Simulation summary

r2SCAN predicts that the (11-20) face of rhombohedral Ga2NiBa (#166) (4.1 Å thick) has a γ_surf of 0.9 J m-2.
LDA predicts that the (100) face of tetragonal Ag2SrGeSi (#107) (6.6 Å thick) (remark: doubtful: it includes the strain energy of another functional's geometry) has a γ_surf of 1.1 J m-2.
PET-OMat-S (machine-learned potential) predicts that the (010) face of orthorhombic NiSbO2 (#20) (8.4 Å thick) has a γ_surf of 1.2 J m-2.
r2SCAN+rVV10 gives the (100) face of monoclinic CuFeZr3 (#12) (15.7 Å thick) (remark: doubtful: it includes the strain energy of another functional's geometry) a γ_surf of 2.0 J m-2.